Calculated properties

| crystal | system | method | remark | shortest bond length Mo-F [Å] | longest bond length Mo-F [Å] | bond length Mo-O (to the surface) [Å] | height above the adsorbate-free surface's top heavy atom [Å] |
|---|---|---|---|---|---|---|---|
| amorphous Al$_{2}$O$_{3}$ with a surface fluorine density of 7.2 nm⁻² | Mo atom (in F6Mo; bonded to 6 F, and to O of the surface) of reacted MoF6 (turned into F6MoO (with O from the slab, on Al)), adsorbate coverage of 0.90 per nm² | r²SCAN+rVV10 | one small patch, and a learned potential made the glass; the surface is metastable, as it has a lower form; other products may be lower | 1.84 | 2.18 | 1.64 | 0.0 |